DFT-PBEsol gives trigonal V$_{2}$Ru (P$\bar{3}$m1, #164) a θ$_{D}$ from the mean sound velocity of 528.9 K.
DFT (LDA) gives tetragonal K$_{2}$SrCdBi$_{2}$ (P$\bar{4}$m2, #115) a θ$_{D}$ from the mean sound velocity of 144.7 K.
DFT-r2SCAN gives InAl3N2P2 (P3m1) a θ$_{D}$ from the mean sound velocity of 494.9 K.
PET-OMat-S (machine-learned potential) gives BaSrAu6Ga4 (P6/mmm) a θ$_{D}$ from the mean sound velocity of 162.7 K.
DFT (LDA) predicts that tetragonal KHI$_{2}$ (I4/mcm, #140) has a θ$_{D}$ from the mean sound velocity of 138.5 K.
DFT-r2SCAN gives triclinic AgAlSiTe$_{3}$Se (P1, #1) a θ$_{D}$ from the mean sound velocity of 204.5 K.
DFT-PBEsol predicts that monoclinic Ca$_{2}$MgRh$_{2}$ (C2/m, #12) has a θ$_{D}$ from the mean sound velocity of 293.3 K.
DFT-PBEsol gives monoclinic V$_{2}$OH$_{4}$ (C2/m, #12) a θ$_{D}$ from the mean sound velocity of 760.5 K.
PET-MAD-S 1.6 (machine-learned potential) gives monoclinic MgHg$_{2}$Se$_{3}$ (Cm, #8) a θ$_{D}$ from the mean sound velocity of 161.7 K.
DFT-PBEsol predicts that monoclinic CaAlSiO$_{4}$F (C2/c, #15) has a θ$_{D}$ from the mean sound velocity of 709.3 K.
DFT-PBEsol predicts that orthorhombic Ti$_{3}$MoCo$_{2}$Si$_{3}$ (Amm2, #38) has a θ$_{D}$ from the mean sound velocity of 584.4 K.
DFT-PBEsol predicts that Rh2CoAl (Fm-3m) has a θ$_{D}$ from the mean sound velocity of 417.8 K.
WC gives tetragonal Cd$_{4}$SeSPo$_{2}$ (I$\bar{4}$, #82) a θ$_{D}$ from the mean sound velocity of 143.7 K.
DFT-HSE06 gives orthorhombic TiP$_{4}$ (Cmmm, #65) a θ$_{D}$ from the mean sound velocity of 591.5 K.
DFT-PBEsol predicts that tetragonal MgPt$_{2}$Al (P4/mmm, #123) has a θ$_{D}$ from the mean sound velocity of 318.4 K.
DFT-PBEsol gives rhombohedral SrAu$_{3}$ (R$\bar{3}$m, #166) a θ$_{D}$ from the mean sound velocity of 156.4 K.
EAM (force field) predicts that monoclinic Cu$_{5}$CoPt$_{2}$Ni$_{6}$ (Cm, #8) has a θ$_{D}$ from the mean sound velocity of 344.0 K.
MACE-MPA-0 (machine-learned potential) gives Sc3Hf (Pmmn) a θ$_{D}$ from the mean sound velocity of 328.2 K.
DFT-PBEsol predicts that monoclinic magnesium metagermanate (MgGeO$_{3}$) (Cm, #8) has a θ$_{D}$ from the mean sound velocity of 539.9 K.
PET-OMat-S (machine-learned potential) predicts that orthorhombic La$_{2}$Zn$_{7}$Ag (Amm2, #38) has a θ$_{D}$ from the mean sound velocity of 175.8 K.
DFT-PBEsol gives orthorhombic ZrRh$_{2}$ (Pnma, #62) a θ$_{D}$ from the mean sound velocity of 319.9 K.
PET-OMAD-S (machine-learned potential) gives monoclinic MgZnPb$_{4}$Sn$_{4}$Te$_{10}$ (Pm, #6) a θ$_{D}$ from the mean sound velocity of 166.1 K.
MACE-MPA-0 (machine-learned potential) predicts that cubic BaSrLaFeO$_{6}$ (F$\bar{4}$3m, #216) (remark: not the ground state) has a θ$_{D}$ from the mean sound velocity of 363.4 K.
MACE-MPA-0 (machine-learned potential) gives monoclinic ZnGe$_{2}$O$_{5}$ (C2/c, #15) a θ$_{D}$ from the mean sound velocity of 493.8 K.